{"formula": "Nb3P2", "sg": "Pnma, No. 62", "xc": "r2SCAN+rVV10", "modulus of rigidity [GPa]": 96, "E [GPa]": 250}
{"formula": "Li3ErI6", "sg": "C2", "xc": "r2SCAN+rVV10", "modulus of rigidity [GPa]": 11, "E [GPa]": 26}
{"formula": "CuLi2O8W2", "sg": "P-1, No. 2", "xc": "r2SCAN+U", "modulus of rigidity [GPa]": 53, "E [GPa]": 134}
{"formula": "AsP3Si2Zn2", "sg": "C2, No. 5", "xc": "DFT-r2SCAN", "modulus of rigidity [GPa]": 57, "E [GPa]": 141}
{"formula": "NiZnZr4", "sg": "P4/mcc, No. 124", "xc": "DFT-r2SCAN", "modulus of rigidity [GPa]": 11, "E [GPa]": 32}
{"formula": "discandium carbide", "sg": "R-3m, No. 166", "xc": "DFT-r2SCAN", "modulus of rigidity [GPa]": 48.5, "E [GPa]": 122}
{"formula": "rock-salt lanthanum monotelluride", "xc": "DFT-r2SCAN", "modulus of rigidity [GPa]": 23, "E [GPa]": 62}
{"formula": "Ge4Sc3", "sg": "Cmcm, No. 63", "xc": "DFT-PBEsol", "modulus of rigidity [GPa]": 58, "E [GPa]": 144}
{"formula": "CuAs2O6", "sg": "C2/m", "xc": "DFT-r2SCAN", "modulus of rigidity [GPa]": 57, "E [GPa]": 152}
{"formula": "hafnium oxysulfide", "sg": "P213, No. 198", "xc": "DFT-r2SCAN", "modulus of rigidity [GPa]": 65, "E [GPa]": 170}
{"formula": "ordered SnTe0.25S0.75", "sg": "Pm, No. 6", "xc": "DFT-r2SCAN", "modulus of rigidity [GPa]": 16, "E [GPa]": 40}
{"formula": "B2Co5Sc2Ti", "sg": "P4/mbm, No. 127", "xc": "r2SCAN+rVV10", "modulus of rigidity [GPa]": 127, "E [GPa]": 309}